First-principles data

According to MACE-MPA-0 (machine-learned potential), Ta2MoN3 (P-62m) has a formation energy of -0.78 eV/atom. According to PBEsol, Ni3Ti2S2 (R-3m) has a formation energy of -0.53 eV/atom. At the PET-OMAD-S (machine-learned potential) level, PbSiGe2 (P-4m2) shows a formation energy of 0.21 eV/atom. According to r2SCAN, epsilon-TiH2 has a formation energy of -0.55 eV/atom. In experiments on TiH2 (I4/mmm), the formation enthalpy is -144.3 kJ/mol (298.15 K). According to SevenNet-l3i5+D3(BJ) (machine-learned potential), ScGaAl2N4 (P4mm) has a formation energy of -1.20 eV/atom. According to r2SCAN, TaNbN2 (P-6m2) has a formation energy of -1.34 eV/atom. According to LAK, YNi2P2 (I4/mmm) (remark: doubtful: it includes the strain energy of another functional's geometry) has a formation energy of -0.95 eV/atom. At the LDA level, HfZrC (R3m) shows a formation energy of -0.71 eV/atom. At the PBEsol level, IrAgCu2 (I-4m2) shows a formation energy of 0.33 eV/atom. At the PET-OMAD-S (machine-learned potential) level, Sb2GaP2As (I-4m2) shows a formation energy of 0.17 eV/atom. According to AM05, Al2GaN3 (Immm) (remark: doubtful: it includes the strain energy of another functional's geometry) has a formation energy of -0.85 eV/atom. According to r2SCAN, AsAlNSb (R3m) has a formation energy of 0.38 eV/atom. At the r2SCAN+rVV10 level, orthorhombic OsB2 (remark: doubtful: it includes the strain energy of another functional's geometry) shows a formation energy of -0.22 eV/atom. According to PET-OMat-S (machine-learned potential), TaGeC2 (R3m) has a formation energy of 0.33 eV/atom. According to r2SCAN, Ti2TaC2N (P-3m1) (remark: doubtful: it includes the strain energy of another functional's geometry) has a formation energy of -1.28 eV/atom. According to BLYP, MgPbSnSe3 (P3m1) has a formation energy of -0.81 eV/atom.